Calculated properties

compound; case; theory; remark; ¹⁷O NMR quadrupolar coupling parameter C_Q [MHz]
amorphous In-Ga-Zn-O (In:Ga:Zn = 1:3:2); "O atom (bonded to 1 In, 1 Ga and 1 Zn; 3.85 Å from the defect) at interstitial H (charge -1; as a hydroxyl; nearest metals Zn at 2.4 Å, In at 2.7 Å, Ga at 2.7 Å, Zn at 2.7 Å and In at 2.8 Å)"; HSE06 on r²SCAN geometries; "such values missed their lab check; a learned potential made the glass; metals trap two of the electrons, and in HSE06 such forms are almost never as stable as charge +1; includes a lasting rearrangement of the glass; the sign means little, as η is near 1"; 3.61